Calculated properties

r2SCAN gives monoclinic LaPt2GeSb (#11) a volume of 21.1 A^3/atom. r2SCAN + SOC gives monoclinic K2Mg3S4 (#13) a VB spin splitting of 0.00 meV, a linear-in-k valence-band spin-splitting parameter of 0.00 eV Å, an energy separation of the spin-split conduction bands of 0.00 meV and a k-linear conduction-band spin-splitting coefficient of 0.00 eV Å. r2SCAN predicts that SrErIO6 (P-31c) has an in-plane (ab) hole effective mass of 4.6 m0 and a mh* along c of 9.5 m0. r2SCAN gives orthorhombic Mn2Fe (#63) a plasma frequency of 3.04 eV, an rms Fermi velocity ⟨v_F²⟩^(1/2) of 3.16 ×10⁵ m/s, a ρ0 × λ of 17.5 ×10⁻¹⁶ Ω m², a plasma frequency along the direction where it is lowest of 1.67 eV, a largest principal value of ωp of 4.24 eV and a ρ0λ along the best axis of 9.22 ×10⁻¹⁶ Ω m². r2SCAN+U predicts that monoclinic Sr3Ca5Mn4Fe4O24 (#8) has a volume of 10.8 A^3/atom. r2SCAN gives Ca3Ge2As4 (P21/c) an elastic constant C44 of 43.6 GPa, an elastic constant C55 of 43.1 GPa, an elastic constant C66 of 35.0 GPa, an elastic constant C15 of -9.7 GPa, an elastic constant C25 of 7.9 GPa and an elastic constant C35 of -0.5 GPa. r2SCAN predicts that orthorhombic LiFeN (#62) has a mean Li Bader volume of 3.4 Å^3, a mean Fe Bader volume of 15.3 Å^3 and a mean N Bader volume of 15.0 Å^3. r2SCAN predicts that hexagonal Na2YF6 (#189) has a mean Bader charge on sodium atoms of 0.91 e, a mean Bader charge on yttrium atoms of 2.40 e and a mean Bader charge on fluorine atoms of -0.70 e.